Calculated properties

Ta3Mg (Pm-3n) | PET-OMAD-S (machine-learned potential) (remark: without LO-TO splitting) | highest-frequency Γ mode without LO–TO splitting 312 cm^-1
GeSe, free-standing 2D crystal, biaxially strained in plane by +2% | PBEsol (remark: without LO-TO splitting) | highest-frequency Γ mode without LO–TO splitting 240 cm^-1